First-principles data

We ran GGA-PBE on hexagonal NiCu in P-6m2 and found that its formation energy from the elements is 0.03 eV atom⁻¹.